{"compound": "monoclinic HfO₂", "space_group": "P2₁/c", "system": "scandium–scandium defect pair (Sc_{Hf}–Sc_{Hf}), charge -1, spin 1/2, about C1 symmetry, nucleus: Sc with 7 O at 2.06 to 2.26 Å, part of the defect, 2.14 Å from the atom with the most spin", "method": "DD-PBE0 on HSE06 geometries", "remark": "not checked against measurements; this charge is never the stable one", "scandium-45 quadrupole coupling constant (QCC) [MHz]": -3.77}